Simulation summary

cubic NiAl (Pm-3m, #221), off-center O_Ni; RPBE (remark: not checked against measurements); relative formation energy of O (most stable site = 0) under extreme Ni-rich conditions, at which a native defect forms at no energy cost: 0.00 eV; relative formation energy of O (most stable site = 0) under extreme Al-rich conditions, at which a native defect forms at no energy cost: 0.00 eV; ΔEf relative to the most stable O site (midpoint chemical potentials): 0.00 eV